DFT results

| Crystal | Case | Functional | Remark | Bond length F-N [Å] | Height above the adsorbate-free surface's top heavy atom [Å] |
|---|---|---|---|---|---|
| bare Pd(111) | F atom (in F2N; bonded to N; one of 2 alike) of reacted NF3 (split into F2N (on Pd) and F (on Pd)), coverage 0.95 per nm² | r2SCAN+rVV10 | other products may be lower | 1.41 | 2.5 |